Computed values

Formula, Symmetry, System, Theory, Remark, Result
trigonal Ge3SSeTe, "P3m1, trigonal", -, WC, -, directional harmonic mean hole mass ⟨1/m_h*⟩⁻¹ 0.134 mₑ
orthorhombic SrPbTi2O6, "Imm2, orthorhombic", -, DFT (PBEsol), doubtful, directional harmonic mean hole mass ⟨1/m_h*⟩⁻¹ 1.006 mₑ
trigonal WMoSeSTe2, "P3m1, trigonal", -, rev-vdW-DF2, -, directional harmonic mean hole mass ⟨1/m_h*⟩⁻¹ 1.075 mₑ
rhombohedral lead metaniobate, "R3, rhombohedral", +1% biaxial strain in the (0001) plane, DFT (PBE), -, directional harmonic mean hole mass ⟨1/m_h*⟩⁻¹ 2.500 mₑ; energy relative to the unstrained structure 1.432 meV/atom; mean biaxial stress (tension positive) 1.784 GPa